First-principles data

We ran r2SCAN meta-GGA on Rh self-diffusion along the Σ7 (321)[-111] symmetric tilt grain boundary in fcc Rh (remark: this method missed its lab check) and found that its migration barrier of the Rh vacancy (along [-111]) is 0.52 eV, its migration barrier of the Rh vacancy (along [1-45]) is 0.85 eV, its migration barrier of the Rh self-interstitial (along [-111]) is 0.86 eV and its migration barrier of the Rh self-interstitial (along [1-45]) is 1.20 eV.

When Rh self-diffusion along the coincidence interface of Rh(111) with bcc Ta(110) (6:5 surface unit cells, twist angle 19.5°, in-plane strain in Ta of -0.4% and -2.4%) is calculated with DFT (PBEsol) (remark: the same calculation in r2SCAN missed its lab check; an idealized interface; metastable, as the host can rebuild around the defect), the migration barrier of the Rh vacancy (along [-101]) is 1.70 eV and the migration barrier of the Rh vacancy (along [1-21]) is 1.70 eV.

We ran r2SCAN meta-GGA on Rh self-diffusion along the coincidence interface of Rh(111) with Ti(0001) (16:13 surface unit cells, twist angle 13.9°, in-plane strain in Ti of 1.6% and 1.6%) (remark: this method missed its lab check; an idealized interface; metastable, as the host can rebuild around the defect; a lower path may exist) and found that its migration barrier of the Rh vacancy (along [-101]) is 1.72 eV and its migration barrier of the Rh vacancy (along [1-21]) is 1.72 eV.